Calculated properties

Compound  Space group  Case  lab value  Functional  Result
Mg2SiO4 (dimagnesium silicate)  P-3m1  uniaxial strain ε = -2.25% along [1-100]  unstrained Mg2SiO4 (forsterite, Pnma): refractive index 1.66 (at 589 nm)  LAK  onset of strong absorption (10 per μm) 7.113 eV; reflectance at 589 nm 5.680 %; refractive index at 589 nm 1.626; extinction coefficient at 589 nm 0.000; refractive index at 193 nm 1.858; extinction coefficient at 193 nm 0.061
Xe (xenon)  Im-3m  pressurized to 0.5 GPa  Xe (solid, Fm-3m) at ambient pressure: refractive index 1.485 (at 589 nm, 80 K)  r²SCAN+D4  onset of strong absorption (10 per μm) 7.671 eV; reflectance at 589 nm 4.749 %; refractive index at 589 nm 1.557; extinction coefficient at 589 nm 0.000; refractive index at 193 nm 1.809; extinction coefficient at 193 nm 0.000
LiBSe2  I-42d  -1.5% strain along [001], no Poisson relaxation  -  LDA  onset of strong absorption (10 per μm) 3.726 eV; reflectance at 589 nm 23.30 %; refractive index at 589 nm 2.867; extinction coefficient at 589 nm 0.000; refractive index at 193 nm 2.266; extinction coefficient at 193 nm 2.339
In2Al5P6As  R3m  -  -  LAK  onset of strong absorption (10 per μm) 3.446 eV; reflectance at 589 nm 24.45 %; refractive index at 589 nm 2.957; extinction coefficient at 589 nm 0.000; refractive index at 193 nm 1.820; extinction coefficient at 193 nm 2.796
InNbF8  Amm2  -  -  r²SCAN+D3(BJ)  onset of strong absorption (10 per μm) 5.509 eV; reflectance at 589 nm 6.455 %; refractive index at 589 nm 1.681; extinction coefficient at 589 nm 0.000; refractive index at 193 nm 2.154; extinction coefficient at 193 nm 0.354
SiO2 (silicon dioxide)  P-3m1  -  SiO2 (cristobalite): refractive index 1.487 (at 589 nm)  HSE06+D3(BJ)  onset of strong absorption (10 per μm) 9.812 eV; reflectance at 589 nm 6.068 %; refractive index at 589 nm 1.654; extinction coefficient at 589 nm 0.000; refractive index at 193 nm 1.750; extinction coefficient at 193 nm 0.000
ordered Cd0.75Zn0.25S  R-3m  -  -  GGA-PBEsol  onset of strong absorption (10 per μm) 2.479 eV; reflectance at 589 nm 32.83 %; refractive index at 589 nm 3.677; extinction coefficient at 589 nm 0.148; refractive index at 193 nm 1.462; extinction coefficient at 193 nm 2.053
BaF2  P63/mmc  at 16 GPa  BaF2 (Fm-3m) at ambient pressure: refractive index 1.45 (IR window material)  EV93  onset of strong absorption (10 per μm) 7.757 eV; reflectance at 589 nm 6.910 %; refractive index at 589 nm 1.713; extinction coefficient at 589 nm 0.000; refractive index at 193 nm 1.905; extinction coefficient at 193 nm 0.000
SrPbZn2O2S2  P3m1  -  -  DD-r²SCANH  onset of strong absorption (10 per μm) 4.423 eV; reflectance at 589 nm 15.94 %; refractive index at 589 nm 2.329; extinction coefficient at 589 nm 0.000; refractive index at 193 nm 2.662; extinction coefficient at 193 nm 1.022
Sr3PbHf2O9  P-3m1  -  -  r²SCAN  onset of strong absorption (10 per μm) 4.352 eV; reflectance at 589 nm 12.35 %; refractive index at 589 nm 2.084; extinction coefficient at 589 nm 0.000; refractive index at 193 nm 2.902; extinction coefficient at 193 nm 0.789
AgAlO2  P63/mmc  -1.2% biaxial strain in the (11-20) plane  -  DD-r²SCANH  onset of strong absorption (10 per μm) 4.866 eV; reflectance at 589 nm 13.31 %; refractive index at 589 nm 2.149; extinction coefficient at 589 nm 0.000; refractive index at 193 nm 2.513; extinction coefficient at 193 nm 1.705
AuCl3 (gold trichloride)  P2_1/c  +0.75% biaxial strain parallel to (001)  -  rev-vdW-DF2  onset of strong absorption (10 per μm) 1.542 eV; reflectance at 589 nm 27.60 %; refractive index at 589 nm 2.213; extinction coefficient at 589 nm 1.379; refractive index at 193 nm 2.008; extinction coefficient at 193 nm 0.259
chalcopyrite CdSiAs2  I-42d  -  -  SCAN  onset of strong absorption (10 per μm) 2.095 eV; reflectance at 589 nm 41.22 %; refractive index at 589 nm 4.530; extinction coefficient at 589 nm 0.492; refractive index at 193 nm 1.409; extinction coefficient at 193 nm 2.424
CuHg2AlTe4  Pmn2_1  -  -  evGW@r²SCAN  onset of strong absorption (10 per μm) 1.961 eV; reflectance at 589 nm 37.73 %; refractive index at 589 nm 3.995; extinction coefficient at 589 nm 0.843; refractive index at 193 nm 1.592; extinction coefficient at 193 nm 2.087
CoCl3  C2/m  -  -  HSE  onset of strong absorption (10 per μm) 3.352 eV; reflectance at 589 nm 16.75 %; refractive index at 589 nm 2.386; extinction coefficient at 589 nm 0.000; refractive index at 193 nm 1.231; extinction coefficient at 193 nm 0.860
ScCl3  Pmmn  on the lattice of YCl3  -  optPBE-vdW  onset of strong absorption (10 per μm) 3.487 eV; reflectance at 589 nm 12.85 %; refractive index at 589 nm 2.117; extinction coefficient at 589 nm 0.000; refractive index at 193 nm 1.215; extinction coefficient at 193 nm 1.040
ordered Y3Sc0.5In0.5N4  P2/m  -  -  r²SCAN-L  onset of strong absorption (10 per μm) 1.621 eV; reflectance at 589 nm 28.92 %; refractive index at 589 nm 3.090; extinction coefficient at 589 nm 0.813; refractive index at 193 nm 2.394; extinction coefficient at 193 nm 1.440
Ti4Co3IrP4  P-43m  -  -  GGA-PBEsol  onset of strong absorption (10 per μm) 2.072 eV; reflectance at 589 nm 52.01 %; refractive index at 589 nm 6.118; refractive index at 193 nm 1.966; extinction coefficient at 193 nm 2.322
pyrochlore bismuth pyrostannate  Fd-3m  uniaxial strain ε = +2% along [110]  -  TASK  onset of strong absorption (10 per μm) 4.816 eV; reflectance at 589 nm 13.84 %; refractive index at 589 nm 2.185; extinction coefficient at 589 nm 0.000; refractive index at 193 nm 2.678; extinction coefficient at 193 nm 1.313
Sr2BiSbO6  R-3  in the Ca2BiSbO6 lattice  -  B3PW91  onset of strong absorption (10 per μm) 4.640 eV; reflectance at 589 nm 12.24 %; refractive index at 589 nm 2.076; extinction coefficient at 589 nm 0.000; refractive index at 193 nm 2.545; extinction coefficient at 193 nm 0.809
CrS2  Fmm2  -  -  rev-vdW-DF2  onset of strong absorption (10 per μm) 1.141 eV; reflectance at 589 nm 48.00 %; refractive index at 589 nm 4.488; extinction coefficient at 589 nm 2.099; refractive index at 193 nm 1.100; extinction coefficient at 193 nm 1.607
B8 barium monoxide  -  -  BaO (Fm-3m): refractive index 1.98 (at 589 nm, made by fusion)  GGA-PBEsol  onset of strong absorption (10 per μm) 3.696 eV; reflectance at 589 nm 16.11 %; refractive index at 589 nm 2.341; extinction coefficient at 589 nm 0.000; refractive index at 193 nm 2.445; extinction coefficient at 193 nm 1.294
ordered ZnSe0.125Te0.875  Pmm2  shear strain of +1.2% between the [100] and [001] directions  -  BEEF-vdW  onset of strong absorption (10 per μm) 2.411 eV; reflectance at 589 nm 30.61 %; refractive index at 589 nm 3.456; refractive index at 193 nm 1.457
La2PbI2  R-3m  +1% equibiaxial strain in (001), other strain components zero  -  rev-vdW-DF2  onset of strong absorption (10 per μm) 0.593 eV; reflectance at 589 nm 27.71 %; refractive index at 589 nm 2.412; extinction coefficient at 589 nm 1.306; refractive index at 193 nm 1.047; extinction coefficient at 193 nm 1.749